Task: estimate the DD-r²SCANH result for Be3ZnSe4 (P-43m) (at 10 GPa).
Answer: calculated energy gap 3.85 eV